Computed values

- 4-atom Mo cluster on TiN(111), with a full layer of O in the places of the next N, and H on one O in three, lowest-energy geometry found, no chemical reaction with the support: r²SCAN+rVV10 (remark: this method missed its lab check; rests on an intact structure that is metastable against reacting with the surface; an idealized termination) energy gain per atom on clustering of isolated adatoms (positive if clustering is favourable) 1.61 eV, dissociation energy for loss of one atom as an isolated adatom 2.75 eV, energy per atom relative to the bulk metal 3.12 eV, average binding energy per atom of the supported cluster, free-atom reference (positive = bound) 2.87 eV, ΔE of fission into supported clusters of size 2 and 2 2.21 eV
- Al_6 on the (101) face of α-cristobalite SiO2, single silanol number 4.9 OH/nm², lowest-energy geometry found, no chemical reaction with the support: HSE06+D3(BJ)//r²SCAN+rVV10 (remark: the same calculation in r2SCAN+rVV10 missed its lab check; may include a change of the surface itself; rests on an intact structure that is metastable against reacting with the surface) energy gain per atom on clustering of isolated adatoms (positive if clustering is favourable) 1.41 eV, average binding energy per atom of the supported cluster, free-atom reference (positive = bound) 2.24 eV, ΔE of fission into supported clusters of size 4 and 2 3.26 eV
- 2-atom antimony cluster on an unsupported MoS2 monolayer with one out of 16 upper-layer S atoms missing, lowest-energy geometry found, no chemical reaction with the support: rev-vdW-DF2 (remark: the same calculation in r2SCAN+rVV10 missed its lab check; each separated part has a vacancy of its own; the flat form isn't level) energy gain per atom on clustering of isolated adatoms (positive if clustering is favourable) -0.88 eV, dissociation energy for loss of one atom as an isolated adatom -1.75 eV
- Au_3 on fully CH3-terminated Si(111) (one CH3 on each top Si atom), lowest-energy geometry found, no chemical reaction with the support: r²SCAN+rVV10 (remark: this method missed its lab check; may include a change of the surface itself) energy gain per atom on clustering of isolated adatoms (positive if clustering is favourable) 1.24 eV, dissociation energy for loss of one atom as an isolated adatom 1.26 eV
- Ti cluster with 6 atoms on Ru(0001), lowest-energy geometry found, no chemical reaction with the support: r²SCAN+rVV10 (remark: this method missed its lab check; a larger cell may hold a lower, longer shape; the program warned about an electronic state) energy gain per atom on clustering of isolated adatoms (positive if clustering is favourable) -0.21 eV, dissociation energy for loss of one atom as an isolated adatom -0.43 eV, energy per atom relative to the bulk metal -0.80 eV, average binding energy per atom of the supported cluster, free-atom reference (positive = bound) 5.67 eV, ΔE of fission into supported clusters of size 4 and 2 -0.62 eV, ΔE of fission into supported clusters of size 3 and 3 -0.94 eV